Computed values

At the HSE06 with spin-orbit coupling where it matters, averaged at 300 K, over all directions level, stannite Cu2HgSiTe4 (space group I-42m) shows a mean hole mass in HSE06 of 0.40 mₑ.

According to HSE06 with spin-orbit coupling where it matters, averaged at 300 K, over all directions, Ag2HgS2Se2Sn (space group C2, monoclinic) has a mean hole mass in HSE06 of 0.85 mₑ.

At the HSE06 with spin-orbit coupling where it matters, averaged at 300 K, over all directions level, defect chalcopyrite zinc aluminum selenide shows a mean hole mass in HSE06 of 1.10 mₑ.

At the HSE06 with spin-orbit coupling where it matters, averaged at 300 K, over all directions level, delafossite copper(I) gallium oxide (space group R-3m, rhombohedral) shows a mean hole mass in HSE06 of 2.06 mₑ.

At the HSE06 with spin-orbit coupling where it matters, averaged at 300 K, over all directions level, CuPrSe3Sr (space group Pnma, orthorhombic) (remark: without spin-orbit coupling) shows a mean hole mass in HSE06 of 1.16 mₑ.

According to HSE06 with spin-orbit coupling where it matters, averaged at 300 K, over all directions, Cu2HgSSnTe3 (space group Cm, monoclinic) has a mean hole mass in HSE06 of 0.41 mₑ.

At the HSE06 with spin-orbit coupling where it matters, averaged at 300 K, over all directions level, Er3Cu3Sb4 (space group I-43d) (remark: without spin-orbit coupling) shows a mean hole mass in HSE06 of 0.74 mₑ.

According to HSE06 with spin-orbit coupling where it matters, averaged at 300 K, over all directions, GePtSe (space group Pca2_1, orthorhombic) has a mean hole mass in HSE06 of 0.32 mₑ.

At the HSE06 with spin-orbit coupling where it matters, averaged at 300 K, over all directions level, MgN2Ti (space group R-3m, rhombohedral) shows a mean hole mass in HSE06 of 0.52 mₑ.

At the HSE06 with spin-orbit coupling where it matters, averaged at 300 K, over all directions level, Pt4S3Se (space group P-4m2, tetragonal) shows a mean hole mass in HSE06 of 0.70 mₑ.

At the HSE06 with spin-orbit coupling where it matters, averaged at 300 K, over all directions level, CuIn2AsS2 (space group I-4m2) shows a mean hole mass in HSE06 of 0.88 mₑ.

According to HSE06 with spin-orbit coupling where it matters, averaged at 300 K, over all directions, AsP3Sn2Zn2 (space group C2, monoclinic) has a mean hole mass in HSE06 of 0.42 mₑ.

At the HSE06 with spin-orbit coupling where it matters, averaged at 300 K, over all directions level, Ga2GeTe (space group I-42d, tetragonal) shows a mean hole mass in HSE06 of 0.32 mₑ.

At the HSE06 with spin-orbit coupling where it matters, averaged at 300 K, over all directions level, BeCd3Se4 (space group I-42m, tetragonal) shows a mean hole mass in HSE06 of 0.73 mₑ.

At the HSE06 with spin-orbit coupling where it matters, averaged at 300 K, over all directions level, chalcopyrite silver gallium diselenide shows a mean hole mass in HSE06 of 0.58 mₑ.

According to HSE06 with spin-orbit coupling where it matters, averaged at 300 K, over all directions, CdInSbTe (space group R3m, rhombohedral) has a mean hole mass in HSE06 of 0.23 mₑ.

According to HSE06 with spin-orbit coupling where it matters, averaged at 300 K, over all directions, SrMg2Ga2N4 (space group P4/m) (carriers: holes) has a mean hole mass in HSE06 of 1.79 mₑ.

At the HSE06 with spin-orbit coupling where it matters, averaged at 300 K, over all directions level, AlCu2GaS4 (space group I-4, tetragonal) shows a mean hole mass in HSE06 of 1.14 mₑ.

According to HSE06 with spin-orbit coupling where it matters, averaged at 300 K, over all directions, rock-salt lead(II) telluride (space group Fm-3m, cubic) has a mean hole mass in HSE06 of 0.06 mₑ. Measurements on it find a hole mass of 0.3 m_e (1e+20 carriers per cm³, 298 K, p-type, optical free-carrier effective mass, infrared reflectivity dispersion analysis).

At the HSE06 with spin-orbit coupling where it matters, averaged at 300 K, over all directions level, Cd4MgTe5 (space group I-4m2, tetragonal) shows a mean hole mass in HSE06 of 0.61 mₑ.

At the HSE06 with spin-orbit coupling where it matters, averaged at 300 K, over all directions level, CdCu2GeSeTe3 (space group Cm, monoclinic) shows a mean hole mass in HSE06 of 0.44 mₑ.

According to HSE06 with spin-orbit coupling where it matters, averaged at 300 K, over all directions, HgSe4SiTl2 (space group I-42m, tetragonal) has a mean hole mass in HSE06 of 0.67 mₑ.

According to HSE06 with spin-orbit coupling where it matters, averaged at 300 K, over all directions, Ag2Ga2Te3S (space group C2) has a mean hole mass in HSE06 of 0.44 mₑ.

At the HSE06 with spin-orbit coupling where it matters, averaged at 300 K, over all directions level, Cu2MgSiSe4 (space group Pmn21) shows a mean hole mass in HSE06 of 0.74 mₑ.